Simulation summary

- SiSe2 (I-42d), +2.4% biaxial strain in the (001) plane: HSE06 calculated minimum direct band gap 3.588 eV
- Al<sub>5</sub>GaP<sub>3</sub>Sb<sub>3</sub> (Pmm2): HSE06 calculated minimum direct band gap 0.806 eV
- H<sub>3</sub>SBr (R3m), +3% uniaxial deformation along [1-100], cell otherwise fixed: BEEF-vdW (remark: doubtful: it relaxed to a cell whose proportions differ from the given one's by over 8%) calculated minimum direct band gap 4.452 eV
- SnPb<sub>2</sub>S<sub>3</sub> (Immm), +1.5% (010) biaxial strain: HSE06 calculated minimum direct band gap 0.476 eV, ΔE vs. the undeformed cell 5.186 meV/atom, average in-plane stress (σ<sub>xx</sub> + σ<sub>yy</sub>)/2 (tensile > 0) 2.048 GPa
- CdAg<sub>2</sub>SiSe<sub>3</sub>Te (Cm): SOGGA calculated minimum direct band gap 0.283 eV
- antiperovskite K<sub>3</sub>OI: revTPSS calculated minimum direct band gap 1.286 eV
- AlBNP (P3m1), +1.5% (0001) biaxial strain: vdW-DF3-opt2 calculated minimum direct band gap 1.268 eV
- TlZnCsCl<sub>4</sub> (I4mm): LDA calculated minimum direct band gap 3.591 eV